DFT results

Crystal; System; Functional; Remark; Smallest bond length d(Ge–Si) [angstrom]; Largest bond length d(Ge–Si) [angstrom]; d(Ge–B_ads) [angstrom]
clean Si0.5Ge0.5(100)-p(2×2) with buckled dimers; "surface Ge atom (bonded to 3 Si, and to B of the adsorbate; 0.4 Å below the adsorbate-free surface's top heavy atom) beside reacted BCl3 (split into BCl2 (on Ge) and Cl (on Si)), coverage 0.82 per nm²"; r2SCAN+rVV10; "one random arrangement of the alloy; other products may be lower"; 2.40; 2.46; 2.05